DFT results

ωB97X-D3(BJ) gives the gas-phase oxidative addition Rh(C2H4)Cp + PH3 → RhH(C2H4)(PH2)Cp a P–H distance in the product (broken bond) of 2.34 angstrom, a P-H Mayer BO (cleaved bond, product) of 0.13, a length of the newly formed Rh–P bond in the product of 2.32 angstrom, a Rh-P Mayer BO (bond formed, product) of 0.91, a length of the newly formed Rh–H bond in the product of 1.53 angstrom and a Rh-H Mayer BO (bond formed, product) of 0.78.